First-principles data

Within r2SCAN+rVV10, Ge2SeTe (Pmn21) is found to have an E_f of -0.10 eV/atom. tetragonal YFe2CoC (P4/mmm) was studied in HSE06, where its E_f equals 0.03 eV/atom. tetragonal UCu2Si2 (P4/nmm) was studied in r²SCAN (remark: doubtful: it includes the strain energy of another functional's geometry), where its E_f equals -0.35 eV/atom. Within LDA, hexagonal copper silver selenide (AgCuSe) (P63/mmc) is found to have an E_f of 0.05 eV/atom. Within r²SCAN, RuCo3NiAg3 (P1) (P1 order with 40% unlike pairs) (remark: doubtful) is found to have an E_f of 0.32 eV/atom. Within WC, orthorhombic SrCu2SiTe4 (I222) is found to have an E_f of -0.35 eV/atom. Within r²SCAN, tetragonal W3Cr2 (P4/mmm) is found to have an E_f of 0.15 eV/atom. Within r²SCAN, tetragonal SrCu2GeS4 (I-42m) is found to have an E_f of -0.91 eV/atom.